Calculated properties

At the HLE16 level, niobium substituting for magnesium (Nb_Mg) in chalcopyrite magnesium silicon arsenide (1 in 16) shows a net spin moment of the cell of 3 μB and a largest spin moment on one atom of 2.136 μB. According to LDA+U, FeO9Sn2Sr3 (P-3m1, no. 164) has a net moment of 0.27 μB/atom. According to r²SCAN+rVV10, a Pb3SSe2(100) slab (P21/m, no. 11) (14.8 Å film) has an ionization energy of 4.95 eV. According to M11-L, Sc2VAsO8 (I-4m2) has an onset of strong absorption (10 per μm) of 4.162 eV, a reflectance at 589 nm of 13.70 %, a refractive index at 589 nm of 2.176, an extinction coefficient at 589 nm of 0.000, a refractive index at 193 nm of 2.592 and an extinction coefficient at 193 nm of 1.155. According to PBEsol+DMFT, a (001) film of manganese disilicide (MnSi2) (about 15 Å thick, with Ge for the outermost Si) has a largest lasting moment of a d shell in the paramagnet of 0.745 μB, a largest instantaneous moment of a d shell of 1.943 μB and a mass enhancement of the quasiparticles of 2.099. According to DFT-PBEsol, a (010) film of Cu5Sb (about 8 Å thick, with Pb for the outermost Sb) (remark: doubtful) has a density of states within about 0.2 eV of the Fermi level of 0.330 states/eV per atom. According to HSE12, a sheet of Se4SnTi (C2/m, no. 12) (2 layers) has a density of states within about 0.2 eV of the Fermi level of 0.151 states/eV per atom. According to DFT-PBEsol, a neutral F vacancy (next to 1 Cu and 1 Ni) in Tl2CuNiF6 (P4/mmm) (30-atom cell, from the pure elements) (remark: not the ground state; doubtful) has a defect formation energy of 2.97 eV. At the DFT-PBEsol level, gallium substituting for zinc (Ga_Zn) in CoO6Sr3Zn (R-3c, no. 167) (1 in 4) shows a density of states within about 0.4 eV of the Fermi level of 0.350 states/eV per atom, a spin polarisation near the Fermi level of -70.12 %, a net spin moment of the cell of 3 μB and a largest spin moment on one atom of 0.626 μB. According to DFT-r2SCAN, Cu3Nb3NiTi (Pmm2, no. 25) has a density of states within about 0.4 eV of the Fermi level of 0.712 states/eV per atom and an energy of mixing from Ti4NiCu3 and Nb4NiCu3 in the Pmm2 structure of 2.354 meV/atom. At the DFT-PBEsol level, Pd12W (Im-3, no. 204) shows a density of states within about 0.4 eV of the Fermi level of 1.135 states/eV per atom. According to DFT-PBEsol, a MoRuVW(110) slab (F-43m, no. 216) (8.7 Å film) has a density of states within about 0.2 eV of the Fermi level of 0.920 states/eV per atom. At the OFR2 level, Mo2As2P (Imm2) shows a calculated band gap of 0.00 eV. At the DFT-r2SCAN level, magnesium substituting for aluminum (Mg_Al) in AlInN4Sc2 (Cmmm, no. 65) (1 in 6) shows a lattice constant a of 6.290 Å, a lattice constant b of 8.945 Å, a lattice constant c of 3.138 Å, a mean distance from the doped site to its 6 nearest neighbours of 2.236 Å and a change in volume per atom of 0.842 %. According to DFT-r2SCAN, Cd4S4TeZn (I-4m2, no. 119) has a lattice constant a of 4.182 Å and a lattice constant c of 29.55 Å. According to SOGGA, the (11-20) surface of Sc4Au3In (R-3m) (4.8 Å film) (remark: doubtful: it includes the strain energy of another functional's geometry) has a surface energy of 1.28 J/m2. According to r²SCAN+SOC, the (100) surface of Ta4Nb4Mo (I4/mmm) (9.8 Å film) (remark: doubtful: it includes the strain energy of another functional's geometry) has a surface energy of 2.67 J/m2. According to DFT-r2SCAN, Co4P4Se3Te (Pc, no. 7) has a hole mass (harmonic mean over directions) of 0.525 m_e, a shear modulus (Hill average) of 106.3 GPa, a Young's modulus (Hill average) of 251.1 GPa, an energy of mixing from CoPSe and CoPTe in the Pbca structure of 20.51 meV/atom, a Poisson's ratio (Hill average) of 0.181 and a longitudinal speed of sound in a polycrystal of 6.457 km/s. At the PET-MAD-S 1.6 (machine-learned potential) level, a neutral germanium antisite on the tellurium site (Ge_Te) (site 8 of 8) in Bi3Ge2SbTe8 (P1, no. 1) (28-atom cell, from the pure elements) (remark: doubtful: it includes the strain energy of another functional's geometry) shows a defect formation energy of 1.81 eV. At the DFT-PBEsol level, tetragonal silver gallium sulfide shows a calculated smallest direct gap of 0.954 eV. Experimentally, it has a band gap of 2.7 eV (chalcopyrite, 298 K). According to DFT-r2SCAN, AgS2SeTa (Cmcm, no. 63) has a density of 7.172 g/cm³, a mean distance to the nearest neighbour of 2.517 Å, a lattice constant a of 3.436 Å, a lattice constant b of 14.92 Å, a lattice constant c of 7.804 Å and a mean distance from S to its 4 nearest neighbours of 2.633 Å. At the HSEsol level, the neutral copper vacancy (V_Cu) (site 1 of 2) in Cu3Pt2 (C2/m, no. 12) (30-atom cell) shows a density of states within about 0.4 eV of the Fermi level of 0.357 states/eV per atom. According to DFT-r2SCAN, GaLiO6Pb2 (P-31m, no. 162) has a volume of 11.8 Å³/atom. At the DFT-PBEsol level, the neutral ruthenium vacancy (V_Ru) (12-fold site) in Ge6Hf4Ru7 (Im-3m, no. 229) (34-atom cell) shows a density of states within about 0.4 eV of the Fermi level of 0.576 states/eV per atom.